Simulation summary

We ran DFT-r2SCAN on Ca3Lu2Ge3O12 (space group Ia-3d) and found that its formation energy is -2.92 eV atom⁻¹. We ran DFT-r2SCAN on Hf2TiO6 (space group P42/mnm) and found that its formation energy is -3.59 eV atom⁻¹. When Sr2LaTaO6 (space group Pc) is calculated with DFT-r2SCAN, the formation energy is -3.38 eV atom⁻¹. We ran DFT-r2SCAN on Pt4Zn11Al (space group C2/m) and found that its formation energy is -0.47 eV atom⁻¹. When OsC<sub>2</sub>O<sub>2</sub>IBr (space group Cc) is calculated with r2SCAN+rVV10, the formation energy is -0.61 eV atom⁻¹. When Se8S (space group C2) is calculated with r2SCAN+rVV10, the formation energy is 0.01 eV atom⁻¹. When LaTh<sub>2</sub>ON<sub>3</sub> (space group Pnma) is calculated with r2SCAN+rVV10, the formation energy is -2.25 eV atom⁻¹. When Y3BiO6 (space group Ia-3) is calculated with DFT-HSE06, the formation energy is -3.04 eV atom⁻¹. We ran DFT-r2SCAN on BiAlTeO<sub>6</sub> (space group Pna2<sub>1</sub>) and found that its formation energy is -1.79 eV atom⁻¹. We ran DFT-r2SCAN on Cu<sub>2</sub>HgIn<sub>2</sub>S<sub>5</sub> (space group Cm) and found that its formation energy is -0.55 eV atom⁻¹. When CuZn<sub>6</sub>AlTe<sub>2</sub>S<sub>6</sub> (space group Cm) is calculated with DFT-r2SCAN, the formation energy is -0.81 eV atom⁻¹. We ran DFT-r2SCAN on BaCr<sub>5</sub>Te<sub>2</sub>Se<sub>6</sub> (space group C2/m) and found that its formation energy is -0.94 eV atom⁻¹.